Computed values

Ti2Ir6B [P4/mmm], neutral Ir vacancy (13-fold site), 36-atom cell, from the pure elements
functional: DFT-PBEsol
E$_{f}$: 1.29 eV

CHf$_{2}$N$_{4}$ [P-3m1], (10-11) slab, t$_{film}$ = 14.2 Å
functional: DFT-PBEsol
surface energy: 1.01 J/m2